Computed values

Calculations on a Vac_In⁰ center in In2Se2Te (I4_1md, tetragonal) with r2SCAN+rVV10 yield a net magnetic moment of the vacancy supercell relative to the pristine supercell of 1 μ_B.
Calculations on the Al4CaY (110) surface (F-43m, cubic) with r2SCAN yield a vacuum work function of 3.88 eV.
With r2SCAN+rVV10, we obtain for Ba2MnTe3 (Pnma, orthorhombic) a degree of elongation of the equilibrium particle shape of 1.108, a degree of flatness of the equilibrium particle shape of 1.09, a mean surface energy of the equilibrium morphology of 0.53 J/m², an energy of formation for a particle 5 nanometres in size of -1.463 eV/atom and an ECS sphericity of 0.94.
With r2SCAN, we obtain for PdSi3Y3 (C2/m, monoclinic) a G of 66 GPa and a Young's modulus of 162 GPa.